Computed values

At the RPBE on r2SCAN geometries level, dissolved K in Ti (space group P6₃/mmc) (remark: the same calculation in r2SCAN missed its lab check on differences between solutes; this route is in doubt) shows an equilibrium vacancy-mechanism diffusion activation energy Q, measured from its lowest-energy site of 2.23 eV.